DFT results

crystal  space group  system  theory  remark  result
orthorhombic NbP2Ta  Imm2  (010) plane strained biaxially by +1.2%  PBE  -  strain energy Es 4.251 meV per atom; average in-plane stress (σxx + σyy)/2 (tensile > 0) 3.680 GPa
TaNi2  I4/mmm  -  r2SCAN  without LO-TO splitting  highest optical phonon frequency at Γ 258 1/cm
AuBiBr4  Cmmm  -  PBE+D3(BJ)  -  minimum optical phonon frequency ω_min at the Γ point (imaginary modes negative) -31.72 1/cm
Ta2N2PCl  Pc  -  PET-MAD-S 1.6 (machine-learned potential)  without LO-TO splitting  highest optical phonon frequency at Γ 708 1/cm
orthorhombic F14GeSiTl6  Cmmm  external pressure of 4.5 GPa  revPBE  -  effective mass of electrons 0.47 mₑ
wurtzite aluminum arsenide  P63mc  +1.5% shear, axes [0001] and [11-20]  LDA  -  strain energy Es 0.506 meV per atom; τ_shear 0.478 GPa
orthorhombic boron phosphate (BPO4)  I222  -  PBEsol+D3  doubtful: it includes the strain energy of another functional's geometry  enthalpy of formation -2.07 eV per atom
monoclinic SSeZr  C2/m  -  rev-vdW-DF2  -  enthalpy of formation -1.60 eV per atom